First-principles data

Within SevenNet-l3i5 (machine-learned potential), TaAsO (space group C2/m) is found to have a shear modulus (VRH average) of 19.79 GPa and a polycrystalline Young's modulus (Hill) of 54.90 GPa.
RbAgF₃ (space group Pm-3m) (ε = +1% along [111], all other strain components zero) was studied in r2SCAN, where its minimum optical phonon frequency ω_min at the Γ point (imaginary modes negative) equals 73.27 cm-1.